| Formula | Space group | System | Method | Remark | net atomic charge of Re from Bader analysis, defect charge state +1 [e] |
|---|---|---|---|---|---|
| aluminum antimonide | F-43m | substitutional Re on the Al site | r2SCAN+rVV10 | this charge state isn't settled | 0.07 |